Calculated properties

Q: What does PBEsol give for K3BaMgSi (space group P4/nmm) (wavelength: 633, thickness: 10)?
A: The C* is 7, the integrated solar absorptance A_sol of an optically flat surface is 55 %, the daylight transmittance at a film thickness of 10 nm is 58 %, the bandwidth of hyperbolic dispersion is 0.00 eV, the ΔR between polarizations at 633 nm is 9 points and the average 400–700 nm optical absorption per particle volume for a small spherical nanoparticle in water is 35.1 μm² per μm³.

Task: estimate the r²SCAN result for Nd4 O20 Ti7 (space group P2/c).
Answer: enthalpy of formation -3.5 eV atom⁻¹

Task: estimate the r²SCAN result for F4 Hg1 Na2 (space group Pnma).
Answer: volume 13 Å³ per atom

Task: estimate the r²SCAN result for Bi12 O20 Pb1 (space group I23).
Answer: effective mass of electrons 5.53 m_e

Q: What does r²SCAN with independent particles and HSE06's gap, where absorption reaches 1 per μm give for As1 Cs1 Mo1 O6 (space group Ima2)?
A: The photon energy at which the absorption coefficient reaches 1 μm⁻¹ is 3.53 eV.

Q: What does r²SCAN give for Be1 O7 W2 (space group Pnn2)?
A: The net magnetization is 0.0 μB per atom.

Q: What does HSE06 give for Cr1 Na1 Se1 (space group P4/nmm)?
A: The calculated E_gap is 0.3 eV.

Task: estimate the phonons alone in r²SCAN, at 300 K result for L12 TiIr3.
Answer: r2SCAN electron mean free path at 300 K 7.7 nm

Q: What does r²SCAN+rVV10 give for Ca1 Hg2 O2 (space group R-3m)?
A: The volume is 19 Å³ per atom.

Task: estimate the HSE06 result for Cu1 O4 Re1 (space group P3121).
Answer: calculated Eg^dir 2.72 eV

Q: What does r²SCAN+rVV10 give for Pb2SICl (space group Pnma)?
A: The pressure dependence of the mean index of refraction d⟨n⟩/dP is 63.80 10⁻³ per GPa, the maximum stress-optic constant C is 40.34 per TPa, the maximum acousto-optic figure of merit M2 for longitudinal waves is 266.3 10⁻¹⁵ s³/kg and the highest value of the Brillouin figure n⁷p²/(ρv) is 2567.2 10⁻⁹ m² s/kg.

Task: estimate the r²SCAN result for Ag1 F6 Na2 Tl1 (space group R3).
Answer: maximum thickness-extensional electromechanical coupling k_t² 4.4 %, maximum longitudinal piezoelectric strain coefficient 7.3 pC/N, e33,max 0.37 C/m², maximum e31,f 0.17 C/m², maximum longitudinal piezoelectric voltage coefficient 112.1 mV m/N and maximum energy harvesting figure of merit e31,f²/ε 0.5 GPa